1. SnF4(001), reaction Sn* + 4 F* + 2 SiH4(g) → Sn vacancy + SnH2F2(g) + 2 SiH3F(g) at a top Sn atom (originally bonded to 6 F), 1.65 nm² cell: HSE06-D3(BJ)//r2SCAN+rVV10 (remark: r2SCAN+rVV10 missed its lab check on which materials etch) overall reaction energy per atom removed 2.22 eV
2. InGaZnO₄ in the amorphous state, O atom (neighbours Ga at 1.87 Å (which has 4 O), Zn at 1.95 Å (4 O), Zn at 2.24 Å (5 O), In at 2.26 Å (6 O); 2.58 Å from the defect) at an O vacancy (charge +2; the missing O was bonded to 1 In, 1 Ga and 2 Zn; nearest metals Zn at 2.2 Å, Zn at 2.4 Å, Ga at 2.5 Å, In at 2.6 Å and Ga at 3.5 Å), 1 eV broadening applied, energy calibrant: measured ZnO peak: r2SCAN with a full core hole (remark: such values missed their lab check; a learned potential made the glass) onset of the O K-edge absorption (where the cross-section reaches 0.25 Mb) 532.33 eV, centroid of the O K-edge absorption (over 528 to 548 eV) 538.35 eV, peak energy of the O K-edge absorption (1st of 2 peaks) 534.1 eV, peak energy of the O K-edge absorption (2nd of 2 peaks) 545.1 eV
3. bare wurtzite ZnO(101̄0), ordered monolayer of the carboxylic acid C11H5F17O2 (R-COOH → RCOO* + H*, R = 1H,1H,2H,2H-perfluorodecyl, H* on a surface anion), molecules packed at 2.39 per nm², 2 to a cell: optB88-vdW on rev-vdW-DF2 geometries (remark: not checked against measurements) reaction energy per molecule (from the uncoated surface and the gas, negative if favourable) -3.62 eV
4. gas-phase dissociative electron attachment e⁻ + ScEt2(OH) → ScEt2 + OH⁻: CCSD(T)//ωB97X-D3(BJ) (remark: not checked against measurements) thermochemical threshold energy at 0 K 4.09 eV
5. AlN(101̄0) with 1 ML of NH₂ on Al and 1 ML of H on N (1 ML = one per top-layer atom of that element), O atom (in C2H3O2, which has no bond to the surface; bonded to C; accepting 3 H bonds from N; one of 2 alike) of reacted acetic acid (split into C2H3O2 (with no bond to the surface) and H (on N)), surface coverage 1.08 nm⁻²: PBEsol ΔSCF on r2SCAN+rVV10 geometries (remark: its lab check passed, but had no case like this; other products may be lower) core-level O 1s binding energy (from the vacuum level of the adsorbate-free surface, calibrated to one measured line) 534.98 eV
6. amorphous In-Zn mixed oxide with a molar In-to-Zn ratio of 2:1, In atom (bonded to 5 O at 2.04 to 2.22 Å), defect-free, melt-quenched sample 8: DFT (r2SCAN) (remark: such values missed their lab check, which had only other elements; a learned potential made the glass; the sign means little, as η is near 1) quadrupole coupling C_Q of ¹¹⁵In 148 MHz, field-gradient asymmetry η 0.98
7. (0001) surface of β-Si₃N₄ bearing 6.0 NH₂ and 6.0 NH per square nanometer, band of the Si-N stretch of NH2 bonded to Si (3 modes per cell) at the reacting site before the step N-H* + Si(nPr)(OMe)3 → N-Si(nPr)(OMe)2* + MeOH, simulation cell of 1.5 nm²: r2SCAN+rVV10 (remark: such values missed their lab check in r2SCAN+rVV10) harmonic wavenumber (intensity-weighted mean) 835 cm-1, harmonic wavenumber with D in place of H 794 cm-1
8. the reaction Co(acac)2* → Co(CH3C(O)CHC(CH2)O)(acac)* + H* on Co/Si-terminated CoSi(100) precovered with 14.1 Si per nm², 1.56 nm² cell, acac: acetylacetonate: optB88-vdW//rev-vdW-DF2 (remark: the same calculation in rev-vdW-DF2 missed its lab check on clean surfaces' barriers; the surface itself rearranges; an adsorbed state may be short-lived) activation barrier from the adsorbed reactant 1.18 eV
9. Co impurity at the coincidence-matched Rh(111)/Ta(110) (bcc) heterointerface, 0.75 nm² of interface per solute atom, supercell with 6:5 surface cells, rotation angle 19.5°, in-plane strains in Ta of -0.4% and -2.4%: RPBE (remark: the same calculation in r2SCAN missed its lab check; an idealized interface, with no sites tried inside the Ta; the conductor would break within itself first) Rice-Wang change in the work of separation per solute atom (negative if embrittling) (solute on the Rh fracture surface) -0.13 eV
10. amorphous In-Ga-Zn oxide (In:Ga:Zn = 4:1:1), O atom (bonded to 2 In and 1 Zn; 2.95 Å from the defect) at an O vacancy with one H 4.0 Å away (charge -1; as H on metal; the missing O was bonded to 4 In; the metals nearest to the vacant site are In at 1.7 Å, In at 1.9 Å, In at 2.0 Å, Zn at 3.7 Å and Ga at 3.8 Å): HSE06 on r2SCAN geometries (remark: such values missed their lab check; a learned potential made the glass; metals trap two of the electrons, and in HSE06 such forms are almost never as stable as charge +1) quadrupole coupling C_Q of ¹⁷O 4.05 MHz
11. Ga₂O₃ in the amorphous state, 16 O atoms (those within 4 Å of the defect) at an O vacancy (charge +2; the missing O was bonded to 3 Ga; nearest metals Ga at 1.7 Å, Ga at 2.1 Å, Ga at 2.8 Å, Ga at 3.1 Å and Ga at 3.6 Å): DFT (r2SCAN) (remark: not checked against measurements; a learned potential made the glass; includes a lasting rearrangement of the glass; without the cell's charged background, about 0.2 eV higher per unit of positive charge) mean initial-state O 1s binding-energy shift (relative to the same atoms without the defect) 0.52 eV
12. clean tetragonal SrTiO₃(001) with SrO as the outermost layer, etch step SF6(g) → 2 F (each on 2 Sr) + SF4 (on 1 Sr), where the SF4 is held only through its F, with no bond from its S to the surface (SF6 breaking its S-F bond), cell area 1.21 nm²: r2SCAN+rVV10 zero-point correction to the activation barrier (from the adsorbed state) -0.14 eV, zero-point correction to the transition-state energy (relative to the separated reactants) -0.14 eV, zero-point correction to the adsorption energy before reaction 0 eV, zero-point correction to the reaction energy (from the separated reactants to the product) -0.16 eV
13. AlSc in Pm3̄m, Cu atom occupying a Sc lattice site, element-rich limits at μ_i = μ_i(pure element) or where a vacancy formation energy reaches zero, other compounds neglected: optB86b-vdW on r2SCAN geometries (remark: not checked against measurements; may not be converged with the cell's size) solution energy (Sc-rich, Cu from bulk Cu) 0.82 eV, solution energy (Al-rich, Cu from bulk Cu) -0.13 eV
14. HfZrO4 in P-1, Re on Zr's site, an ordered alloy, in the growth that favours it most, with chemical potentials relative to the elements of 0 eV for Re and -6.31 eV for Zr: r2SCAN with HSE06 band edges (remark: an unsure finite-size correction; not checked against measurements) formation energy with Fermi level at valence band top (charge -4) 20.02 eV, formation energy with Fermi level at valence band top (charge -5) 24.85 eV
15. amorphous Ga-Zn oxide (Ga:Zn = 5:1), Ga atom (bonded to 4 O at 1.81 to 1.86 Å), defect-free, quenched sample 7: DFT (r2SCAN) (remark: such values missed their lab check; a learned potential made the glass) quadrupole coupling C_Q of ⁷¹Ga 8.9 MHz, field-gradient asymmetry η 0.88
16. amorphous Ga-Zn mixed oxide with a molar Ga-to-Zn ratio of 2:1, O atom (of those within 4 Å) whose 1s level changes most at an O vacancy holding one H (charge +1): HSE06 ΔSCF on r2SCAN geometries (remark: not checked against measurements; a learned potential made the glass; without the cell's charged background, about 0.2 eV higher per unit of positive charge; some sites include a lasting rearrangement of the glass) core-level O 1s binding-energy shift (relative to its element's mean in the defect-free film, mean over 25 sites) 0.23 eV, core-level O 1s binding-energy shift (relative to its element's mean in the defect-free film, lowest of 25 sites) -0.89 eV, core-level O 1s binding-energy shift (relative to its element's mean in the defect-free film, highest of 25 sites) 1.22 eV, core-level O 1s binding-energy shift (relative to its element's mean in the defect-free film, mean over the 7 sites where it's bonded to 2 Ga and 1 Zn) -0.05 eV, core-level O 1s binding-energy shift (relative to its element's mean in the defect-free film, mean over the 3 sites where it's bonded to 2 Ga and 2 Zn) 0.52 eV, core-level O 1s binding-energy shift (relative to its element's mean in the defect-free film, mean over the 8 sites where it's bonded to 3 Ga) 0.71 eV
17. NiSi in Pnma, Ge-C pair (Ge on Si's site and C off-centre on a vacant Ni site), MnP type structure, 96-site supercell, 2.39 Å apart, on lattice sites 2.36 Å apart, sharing no host neighbours, C beside 3 Si and 1 Ni: DFT (r2SCAN) shortest C-Si distance 1.86 Å, displacement of C off the lattice site 0.96 Å
18. 4H-SiC(0001), with one OH on each top Si atom, ordered monolayer of the silanetriol C11H27NO3Si (O-H* + R-Si(OH)3 → O-Si(OH)2R* + H2O, R = 11-aminoundecyl), 4.07 molecules per nm², 1 per cell: r2SCAN+rVV10 on rev-vdW-DF2 geometries (remark: this kind of calculation missed its lab check; on the hexagonally stacked one of this polytype's two terraces; such changes were mostly too negative; the silanes aren't cross-linked; the uncoated slab has two close forms, which differ in work function) change in work function on coating (the step in the vacuum level, with no band bending) -0.25 eV
19. Si vacancy near the interface of a SiO₂ layer on 4H-SiC(112̄0), 0.7 Å into the 4H-SiC from interface 1, at a site bonded to 3 C + 1 O, Fermi level at the VBM of 4H-SiC, against Si: hybrid DFT (HSE06) (remark: one site in one model; the defect moves or rebonds away from this site; includes a wider rearrangement of the stack; not checked against measurements) formation energy (charge +2) 1.11 eV, formation energy (charge +1) 2.54 eV, formation energy (charge 0) 5.62 eV
20. amorphous SiO₂ (low density), reaction Si-O + NH3 → Si-NH2 + H-O of one molecule with one Si-O bond, single site chosen for a low-energy TS and product: bond length 1.63 Å, Si under attack bound to 4 O, departing O bound to 2 Si with a bond angle of 160°: r2SCAN on r2SCAN+rVV10 geometries (remark: barely checked against measurements; the glass is a bond-switching model; probably about 0.2 eV too low, to judge by coupled cluster on molecules) transition-state energy (relative to the free gas and the empty glass) 0.76 eV, activation barrier (from the molecule's lowest state beside the bond) 1.41 eV
21. Ge, substitutional B dopant adjacent to a substitutional N dopant, total magnetic moment 2 μB for q = -2 and 1 μB for q = -3: DFT (r2SCAN) (remark: one charge is never the lowest (negative U); the spin is unsure; it has rearranged away from the named sites; the pair isn't bound at some charges; one charge would lose its carrier to a band) mass-weighted displacement ΔQ between the charge states (-2/-3) 2.28 amu^½ Å, largest displacement of an atom between the charge states (-2/-3) 0.28 Å
22. hexagonal MoTe₂, Ir atom occupying a Mo lattice site: r2SCAN+rVV10 (remark: this charge state isn't settled) Bader charge of the Ir atom (defect charge +2) -0.49 e, Bader charge of the Ir atom (defect charge -1) -0.49 e
23. gas-phase ligand exchange BBr3 + Al(N(CH3)2)3 → BBr2N(CH3)2 + Al(N(CH3)2)2Br: r2SCAN-D4//ωB97X-D3(BJ) (remark: not checked against measurements) transition-state enthalpy at 298 K (relative to the separated reactants, singlet path, step 2 of 2) -172.7 kJ/mol
24. hydroxylated (111)-oriented MgO slab with 13.1 bridged OH groups per nm², surface O atom (bonded to H and 2 Mg, and to Mo of the adsorbate; donating 2 H bonds to O; 0.5 Å above the adsorbate-free surface's top heavy atom) beside intact adsorbed MoO2Cl2, surface coverage 1.09 nm⁻²: r2SCAN on r2SCAN+rVV10 geometries (remark: a bond of the surface opens) Bader charge of O (ground state) -1.36 e, Bader charge of O (with the core hole, counting its charge) -0.89 e
25. Be in P63/mmc, in shear on (0001) along [1-100], other stresses relaxed: DFT (r2SCAN) strain normal to the plane (at 1.4% shear strain) 0.0 %, strain normal to the plane (at 3.5% shear strain) 0.1 %, strain normal to the plane (at 7% shear strain) 0.4 %, strain normal to the plane (at 10.5% shear strain) 0.9 %, strain normal to the plane (at 12.2% shear strain) 1.2 %, strain normal to the plane (at 14% shear strain) 1.4 %
26. Si, substitutional Pt dopant adjacent to a Na interstitial, charge 0, spin 1/2, about C1 symmetry, nucleus: Si with 4 Si at 2.35 to 2.50 Å and 1 Na at 2.74 Å, 3.89 Å from the atom with the most spin: r2SCAN on HSE06 geometries (remark: the ground state is unsure; the isotropic part lacks core polarization) isotropic ²⁹Si hyperfine coupling a -29.4 MHz, axial ²⁹Si hyperfine coupling b (A∥ = a + 2b) -3.72 MHz
27. Ag in Fm3̄m, substitutional P on the Ag site at the 1/2⟨110⟩ edge dislocation, slip vector 1/2⟨110⟩ on (111), line sense along ⟨112⟩, one defect per 9.9 Å of dislocation length: DFT (PBEsol) distance from P to its nearest atom (in the bulk) 2.84 Å, Löwdin charge of P (in the bulk) -0.86 e
28. monoclinic HfO2 in P21/c, S on O's site next to S on O's site, charge -1, spin 1/2, on the O site with 3 Hf at a mean 2.08 Å and the O site with 3 Hf at a mean 2.08 Å, about C1 symmetry, nucleus: S with 4 Hf at 2.40 to 3.09 Å and 1 O at 2.72 Å, part of the defect, 2.41 Å from the atom with the most spin: DD-PBE0 on HSE06 geometries (remark: the isotropic part lacks core polarization) isotropic ³³S hyperfine coupling a 2.27 MHz, axial ³³S hyperfine coupling b (A∥ = a + 2b) -0.27 MHz
29. BN in F4̄3m, Be atom occupying a B lattice site adjacent to a H interstitial, charge -1, spin 1/2, about C3v symmetry, nucleus: B with 4 N at 1.54 to 1.59 Å and 1 H at 1.62 Å, 1.62 Å from the atom with the most spin, mean of 3 alike: r2SCAN on HSE06 geometries (remark: this charge is never the stable one) quadrupole coupling eQVzz/h of ¹¹B -0.48 MHz, net spin on the atom (in its Voronoi cell) 0.003 electrons
30. nitrogen dangling bond with three Ga neighbours plus an added F atom, near the interface of an Al₂SiO₅ on GaN(0001) stack, 1.2 Å into the GaN from its (0001̄) nitrogen-face interface with Al₂SiO₅ (interface 2): hybrid DFT (HSE06) (remark: one site in one model; the passivant doesn't stay bonded at the defect; the defect moves or rebonds away from this site; its depth differs with its charge; this method missed its lab check) isotropic N-14 hyperfine coupling of the atom with the most spin (charge state -1) 37.3 MHz
31. SiO₂ glass with six Si atoms per OH group (represented by Si₃₆O₇₅H₆), reaction Si-OH + H2S → Si-SH + H2O of one molecule with one Si-OH bond, at one 1.61 Å bond picked for a low transition state, with the attacked Si bonded to 4 O, and the leaving O to 1 H and 1 Si at an angle of 119° to the bond, before the molecule comes: r2SCAN+rVV10 (remark: the glass is a bond-switching model) Bader charge of the attacked Si 3.26 e, Bader charge of the leaving O -1.46 e
32. the reaction Ru(Me-amd)2(CO)2* → Ru(CH3NC(CH3)NCH2)(Me-amd)(CO)2* + H* on Al-terminated RuAl(100) precovered with 1.9 Me-amd per nm², 1.61 nm² cell, Me-amd: N,N'-dimethylacetamidinate: rev-vdW-DF2 (remark: this method missed its lab check on clean surfaces' barriers) activation barrier from the adsorbed reactant 1.32 eV